First-principles data

formula; symmetry; case; method; remark; result; experimental value
Hg₈S₄SeTe₃; P3m1; -; PET-OMat-S (machine-learned potential); without LO-TO splitting; top optical phonon 230 cm-1; -
ORuS; Pmn2₁; -; PBEsol; without LO-TO splitting; top optical phonon 581 cm-1; -
CeB6; Pm-3m; +1% uniaxial strain along [111], other dimensions held; PBE; -; "largest spin moment on one atom 0.706 μB; energy relative to the unstrained cell 0.739 meV/atom; uniaxial stress, positive in tension 2.576 GPa"; unstrained CeB6 (CaB6 type, Pm-3m): ordered moment = 0.7 μB (for Ce, 1.3 K)
CuFI₂V; P2/m; -; PET-OMat-S (machine-learned potential); -; lowest optical phonon at the zone centre (negative if imaginary) -162.8 cm⁻¹; -